First-principles data

Formula & Space group & System & Method & E_form [eV] \\
\hline
CrTlC2O6 & R-3, No. 148 & neutral Cr_i, pure-element reservoirs, 30-atom supercell & HSE06 hybrid DFT & 1.94 \\